Simulation summary

A15 Mo3Si in Pm-3n; r2SCAN, quasi-harmonic to first order; mean linear thermal expansion at 300 K by r2SCAN: 5.8 10⁻⁶/K; mean linear thermal expansion from 300 to 1000 K by r2SCAN: 6.3 10⁻⁶/K; mean Grüneisen parameter at 300 K by r2SCAN: 1.75; thermal pressure coefficient at 300 K by r2SCAN: 4.53 MPa/K [experiment: linear thermal expansion coefficient = 6.98 10⁻⁶/K (A15, 298 to 1273 K)]
Mg2Cd3SeS4 in I-4m2, #119; HSE06; formation energy: -1.1 eV/atom
La3RhO6 in R-3, #148; Boltzmann equation in r2SCAN; share of the lattice thermal conductivity that is tunnelling between modes at 300 K by the Boltzmann equation in r2SCAN: 6.67 %; ratio of the best direction's lattice thermal conductivity to the worst's at 300 K by the Boltzmann equation in r2SCAN: 1.47; lattice thermal conductivity in its worst direction at 300 K by the Boltzmann equation in r2SCAN: 4.22 W/(m K); mean width of the phonons, as a share of their frequency, at 300 K by the Boltzmann equation in r2SCAN: 1.97 %; mean lattice thermal conductivity in r2SCAN at 300 K: 5.53 W/(m K)
Ho5SiSe5(20-1) surface in C2/m, #12; r2SCAN; surface energy: 0.7 J/m2
InSbSe4 in P2/m; vdW-DF3-opt2; formation energy: -0.2 eV/atom
chalcopyrite lithium indium ditelluride; r2SCAN; electronic permittivity by r2SCAN: 6.39
CuAu-ordered CGSe; r2SCAN; lattice thermal conductivity along a at 300 K by the Boltzmann equation in r2SCAN: 10.20 W/(m K); lattice thermal conductivity along b at 300 K by the Boltzmann equation in r2SCAN: 10.20 W/(m K); lattice thermal conductivity along c at 300 K by the Boltzmann equation in r2SCAN: 7.79 W/(m K); free path beyond which half of the heat is carried at 300 K by the Boltzmann equation in r2SCAN: 154.2 nm; mean lattice thermal conductivity with one isotope of each element at 300 K by the Boltzmann equation in r2SCAN: 9.53 W/(m K); share of the heat-carrying phonons' scattering that is by four-phonon collisions at 300 K by the Boltzmann equation in r2SCAN: 13.6 %
Li2CaSiO4 (lithium calcium orthosilicate) in I-42m, #121; a model fitted to full electron-phonon transport (PBEsol, on bands fitted to HSE06's); best power factor with electrons, as a mean over directions, by a model fitted to full matrix elements: 2.2 μW/(cm K²)